Computed values

According to TASK, interstitial H near the interface of nitrided SiO2 on the polar faces of 4H-SiC (1.2 Å into the amorphous SiO2 from interface 2, the C face, (000-1), of 4H-SiC against nitrided SiO2, bonded to 1 N at charge +1, bonded to 1 C at charge -1) (remark: one site in one model; shallow levels aren't counted; probably a metastable form) has a most stable defect charge state at the valence-band edge of 4H-SiC of 1 e and a defect charge state with the Fermi level at the conduction band edge of 4H-SiC of -1 e.